{"compound": "CMo", "system": "slab model of the (112̄0) surface, thickness: approx. 7 Å", "method": "PBEsol", "lattice constant a [angstrom]": 2.805, "b [angstrom]": 5.003, "average distance from each atom to its closest neighbor [angstrom]": 2.101, "thickness d from the bottommost to the topmost atom [angstrom]": 5.601}
{"compound": "AlNbO4", "space_group": "Pnc2", "system": "Zn substituting for Al, 1 in 4", "method": "PBEsol", "lattice constant a [angstrom]": 4.870, "b [angstrom]": 4.626}